Computed values

Cs1 Na1 O6 V2 (space group I4/mmm) was studied in r2SCAN, where its formation energy equals -2.5 eV atom⁻¹.

Within r2SCAN, Cu1 Rb2 Sb2 Y1 (space group P-4m2) is found to have a formation energy of -0.7 eV atom⁻¹.

K6VBiTe3 (space group P63mc) was studied in r2SCAN, where its formation energy equals -0.9 eV atom⁻¹.

Within PBE, potassium hypophosphite (KH2PO2) (space group C2/c) is found to have a formation energy of -1.3 eV atom⁻¹.

Ge1 O12 Ta4 (space group I-4) was studied in r2SCAN, where its formation energy equals -2.9 eV atom⁻¹.

Ba2 H4 Pd1 (space group Pnma) was studied in r2SCANh, where its formation energy equals -0.7 eV atom⁻¹.

Within PBE, Pb1 Pd2 Sc1 (space group Fm-3m) is found to have a formation energy of -0.6 eV atom⁻¹.

Al1 Fe1 H2 O4 (space group Fdd2) was studied in r2SCAN+rVV10, where its formation energy equals -2.0 eV atom⁻¹.